Simulation summary

## clean Mo(110), reaction C2H5O* → C2H5* + O* at a full inhibitor layer of ethanol (bound by EtOH → C2H5O* + ½ H2; 5.9 per nm²), surface cell area 1.54 nm²
RPBE//r2SCAN+rVV10 results
remark: r2SCAN+rVV10 missed its lab check on layers' densities and losses; the products may lie far above their lowest places; the reference surface relaxed to a lower form
energy of reaction to the adsorbed products: -0.25 eV

## OH-terminated amorphous SiO₂ (4.1 OH nm⁻²), dicobalt hexacarbonyl tert-butylacetylene adsorbed on a full inhibitor layer of (dimethylamino)trimethylsilane (bound by SiMe3(NMe2) + H* → SiC3H9* + C2H7N; 2.8 per nm²), less one molecule per cell,, surface cell area 1.45 nm²
transition-state theory on optB88-vdW//r2SCAN+rVV10 results
remark: not checked against measurements; one patch of a glass that a learned potential made; the slab has a lower form; with estimated vibrations
Arrhenius activation energy of molecular desorption at 250 °C: 1.07 eV
log10 of the first-order rate constant for molecular desorption in s⁻¹ at 150 °C: 6.1
log10 of the first-order rate constant for molecular desorption in s⁻¹ at 250 °C: 8.6
log10 of the first-order rate constant for molecular desorption in s⁻¹ at 350 °C: 10.2